compound; symmetry; case; theory; result
Pd2CoRuSi8; #99; +3% isotropic strain within the (001) plane; GGA-PBEsol; "density of states N(E) averaged over approximately EF ± 0.4 eV 0.299 states/eV per atom; strain-induced change in total energy 7.783 meV per atom; direction-averaged in-plane stress σip (positive for tension) 2.429 GPa"
PbSi5C5Sn; #6; -; MS2; density of states N(E) averaged over approximately EF ± 0.4 eV 0.177 states/eV per atom
NiCoSi4; #141; -; GGA-PBE; density of states N(E) averaged over approximately EF ± 0.4 eV 0.201 states/eV per atom
Sn3Si7C2; #156; under 8 GPa; GGA-PBEsol; density of states N(E) averaged over approximately EF ± 0.4 eV 0.253 states/eV per atom